Simulation summary

| formula | case | functional | remark | result |
|---|---|---|---|---|
| β-Si3N4(0001) with 6.0 NH2 and 6.0 NH per nm² | etch step (*N)2GeF2 + HCl(g) → (*N)GeClF2 + *NH (HCl breaking the Ge-N back bond; once the site has reacted with 1 HF; Ge in place of the reacting Si atom; the site also has a dative bond to *NH2), 1.50 nm² cell | r²SCAN+rVV10 | not checked against measurements; a proton is already shared or passed in the adsorbed state | adsorption energy before reaction (negative if bound) -1.17 eV |
| germanium (100) surface in the 2×1 reconstruction with one hydrogen atom at each end of every dimer | etch step (*Ge)2(*GeH)Ge• + COF2(g) → (*Ge)2(*GeH)GeF + COF(g) (the dangling bond taking F from COF2), 1.28 nm² surface cell | rev-vdW-DF2//r²SCAN+rVV10 | not checked against measurements | adsorption energy before reaction (negative if bound) -0.19 eV; reaction energy (from the separated reactants to the separated products) 0.51 eV; reaction energy (from the separated reactants to the adsorbed products, before desorption) 0.23 eV; desorption energy of the gaseous product 0.28 eV |
| α-cristobalite SiO2(101) with single silanols (one OH per surface Si) at 4.9 per nm² | reaction O-Ni(dmamp)* + H2O → O-Ni(OH)* + Hdmamp (co-reactant's ligand exchange; following O-H* + Ni(dmamp)2 → O-Ni(dmamp)* + Hdmamp; the grafted Ni is bonded to one O and one OH of the surface; dmamp = 1-dimethylamino-2-methyl-2-propoxo), 1.63 nm² surface cell | HSE06-D3(BJ)//r²SCAN+rVV10 | not checked against measurements; its electronic state is in doubt; the reference surface isn't in its lowest form; the reference surface relaxed to a lower form | adsorption energy before reaction (negative if bound) -0.36 eV; reaction energy (from the separated reactants to the separated products) 1.25 eV; reaction energy (from the separated reactants to the separated products, at the best site found) 0.98 eV; reaction energy (from the separated reactants to the adsorbed products, before desorption) -0.06 eV |
| bare cubic zinc-blende ZnS(110) | etch step XeF2(g) → F (on 1 Zn) + XeF (on 1 S) (XeF2 breaking its Xe-F bond), 1.22 nm² surface cell | r²SCAN+rVV10 | not checked against measurements | adsorption energy before reaction (negative if bound) -0.66 eV; reaction energy (from the separated reactants to the product) -0.57 eV |
| silicon (100) surface in the 2×1 reconstruction with one chlorine atom at each end of every dimer | etch step (*Si)2(*SiCl)SiCl + CF3(g) → (*Si)2SiCl(CF3) + *SiCl• (CF3• breaking the Si-Si dimer bond), 1.18 nm² surface cell | HSE06-D3(BJ)//r²SCAN+rVV10 | not checked against measurements | adsorption energy before reaction (negative if bound) -0.14 eV; reaction energy (from the separated reactants to the product) -0.17 eV |
| bare HfO2(-111) (monoclinic) | reaction H2S → SH* + H* (dissociative adsorption), 1.31 nm² supercell | HSE06-D3(BJ)//r²SCAN+rVV10 | not checked against measurements | adsorption energy before reaction (negative if bound) -0.95 eV; reaction energy (from the separated reactants to the product) -1.45 eV; reaction energy (from the separated reactants to the product, at the best site found) -1.95 eV |
| fluorinated (-111) surface of monoclinic ZrO2 (18.0 F per nm²) | etch step HBr(g) → Br (on 1 Zr) + H (on 1 O), with the surface's Zr-F and Zr-F formed, and O-Zr and Zr-F parted (HBr splitting its H-Br bond, starting over Zr and O), 1.33 nm² surface cell | rev-vdW-DF2//r²SCAN+rVV10 | not checked against measurements; the surface is metastable, as it has a lower form | adsorption energy before reaction (negative if bound) -0.29 eV; reaction energy (from the separated reactants to the product) 0.61 eV |